Simulation summary

Crystal  Space group  System  Functional  Remark  Result  observed
ZnBe2Se3  Cc, No. 9  -  HSE06  -  calculated least direct gap 3.81 eV  -
CaLa2Ni6  P-3m1, No. 164  -  r2SCAN  -  density 7.81 g/cm³; energy above competing phases 20 meV/atom; cohesive energy 4.43 eV/atom; states at Fermi level 0.68 per eV per atom  -
PrMg2Ni7Al2  R-3m, No. 166  -  r2SCAN  4f levels left out  calculated band gap 0.0 eV  -
Bi3AsS3  P21/m, No. 11  (10-3) slab  r2SCAN+rVV10  -  surface energy 0.4 J/m²  -
SmTiCo11  Imm2  (101) surface  r2SCAN  -  surface energy 2.2 J/m²  -
TaNb6Ga  Pm-3, No. 200  -  r2SCAN  -  formation energy -0.1 eV per atom  -
La11V4O26  P-1, No. 2  -  r2SCAN  -  shear modulus 41 GPa; Young's modulus 106 GPa  -
AgSn2As3  Cc, No. 9  face: (0 1 0)  RPBE  on (010)  potential of zero charge in RPBE -0.35 V; double layer's capacitance in RPBE 12.5 μF/cm²  -
Ta3W  Immm, No. 71  -  r2SCAN  -  formation energy -0.1 eV per atom  -
NaPF6  Fm-3m  (100) surface  r2SCAN+rVV10  -  semilocal electron affinity 1.52 eV; semilocal ionisation energy 9.91 eV  -
La2Te2S  Pnma  -  r2SCAN+rVV10  -  formation energy -2.1 eV per atom  -
In4Te3 (tetraindium tritelluride)  Pnnm, No. 58  Mg interstitial defect  the study of a defect (r2SCAN+rVV10, against HSE06's band edges)  -  defect's formation energy in mid-gap, under the growth that favours it 0.58 eV; interstitial's formation energy in mid-gap, from its element -0.59 eV  -
ScTa2S6  P-31m, No. 162  -  r2SCAN+rVV10  -  bulk modulus 43 GPa  -
PtCuZn2  Pmmn, No. 59  -  r2SCAN  -  bulk modulus 159 GPa  -
Sm8ZrPd7Sb16  I-4m2, No. 119  -  r2SCAN  -  shear modulus 31 GPa; Young's modulus 81 GPa  -
Ga4SiO8  C2/m  (10-1) surface  r2SCAN  -  surface energy 1.1 J/m²  -
beta-silicon nitride  -  substitutional Ga impurity at the Si site  the study of a defect (r2SCAN, along one configuration coordinate)  -  width of the defect's emission band at half its height, at 300 K 0.60 eV; defect's Huang-Rhys factor 7.5  -
HfSi2O6  Ibam, No. 72  -  G0W0 with the Bethe-Salpeter equation (from r2SCAN)  estimated for the indirect exciton, with the direct one at 7.35 eV  calculated optical gap by G0W0 and the Bethe-Salpeter equation 7.10 eV  -
Li2CaGeO4 (lithium calcium germanate)  I-42m, No. 121  -  r2SCAN+rVV10  -  shear modulus 54 GPa; Young's modulus 136 GPa  -
Sr2Ag2Al  Immm, No. 71  -  r2SCAN  -  volume 27 Å³ per atom  -
Mg2Si2AsP3  C2, No. 5  -  r2SCAN+rVV10  -  volume 21 Å³ per atom  -
Ba2CuScO4  P4/mmm, No. 123  -  an optimally tuned hybrid with spin-orbit coupling  -  calculated band gap 4.0 eV  -
MgZrN2  I41/amd, No. 141  -  r2SCAN  no self-trapped carrier was found  hole self-trapping energy 0.00 eV  -
PdCd8Zn7Si16P32  I-4, No. 82  -  r2SCAN  -  shear modulus 48 GPa; Young's modulus 121 GPa  -
MgGa2O4 (magnesium gallate)  P21/c, No. 14  -  r2SCAN  -  formation energy -2.3 eV per atom  -
NbCuGe  Pnma, No. 62  -  r2SCAN  -  formation energy -0.3 eV per atom  -
Pr3Ni4Ga4  Immm  -  r2SCAN  -  density 7.40 g/cm³; energy above competing phases 45 meV/atom; states at Fermi level 0.79 per eV per atom  -
PbSb2O6-type calcium metaantimonate  -  -  HSE06  -  calculated band gap 4.7 eV  band gap 3.6 eV (layered structure)
Cu2ZnSiSe2S2  C2, No. 5  -  r2SCAN  -  formation energy -0.6 eV per atom  -
Zr3Cu3O  Fd-3m, No. 227  -  r2SCAN+rVV10  -  bulk modulus 160 GPa  -
AgBi3  R-3m  -  r2SCAN+rVV10  -  formation energy 0.1 eV per atom  -
InGeTe3  R-3, No. 148  -  a fit to the RPA's screening (on r2SCAN's bands)  -  inverse range of the screening 1.14 Å⁻¹  -